Simulation summary

HfF4(-111), reaction Hf(CH3)* + F* + CH4(g) → Hf(CH3)2* + HF(g) at a top Hf atom (originally bonded to 6 F), 1.78 nm² cell by HSE06-D3(BJ)//r²SCAN+rVV10 (remark: not checked against measurements) → reaction energy for uptake of the ligand 2.33 eV
fluorinated monoclinic HfO2(-111), with 18.3 F per nm², reaction Hf(hfac)3* + F* + Hhfac(g) → Hf(hfac)4* + HF(g) at a top Hf atom (originally bonded to 6 F; already out on the surface, 6.3 Å from its lattice site), in a rebuilt form of the surface, 1.31 nm² cell by HSE06-D3(BJ)//r²SCAN+rVV10 (remark: not checked against measurements; crowded by its periodic images; the surface has many rebuilt forms, and lower ones may exist; the surface is metastable, as it has a lower form) → reaction energy for uptake of the ligand 0.32 eV